1. hafnium zirconium oxide (HfZrO<sub>4</sub>) [#7], Sc<sub>Hf</sub>, polar orthorhombic phase, Hf and Zr in alternate (001) planes, charge 0, spin 1/2, about C1 symmetry, nucleus: Zr with 7 O at 2.02 to 2.27 Å, 2.27 Å from the atom with the most spin: HSE06 (remark: a lower, rearranged state exists; the isotropic part is numerically unsure by about 3 MHz; the isotropic part lacks core polarization) isotropic ⁹¹Zr hyperfine coupling a 8.32 MHz
2. monoclinic O<sub>2</sub>Zr, S<sub>O</sub>, charge -1, spin 1/2, on the O site with 3 Zr at a mean 2.09 Å, about C1 symmetry, nucleus: Zr with 7 O at 2.03 to 2.32 Å, 4.0 Å from the atom with the most spin: HSE06 (remark: hardly checked against measurements for such a metal; much of the isotropic part may be the PAW potential's error; the isotropic part is numerically unsure by about 3 MHz; the orbital term is left out, and may be large; the isotropic part lacks core polarization) isotropic ⁹¹Zr hyperfine coupling a 3.65 MHz
3. zircon (O<sub>4</sub>SiZr), H<sub>i</sub>–Al<sub>Si</sub> center, charge -1, spin 1/2, about C1 symmetry, nucleus: Zr with 8 O at 2.17 to 2.34 Å and 1 H at 2.49 Å, with the most spin: DD-PBE0 on HSE06 geometries (remark: hardly checked against measurements for such a metal; this charge is never the stable one; much of the isotropic part may be the PAW potential's error; the isotropic part is numerically unsure by about 3 MHz; the orbital term is left out, and may be large; the isotropic part lacks core polarization) isotropic ⁹¹Zr hyperfine coupling a 177 MHz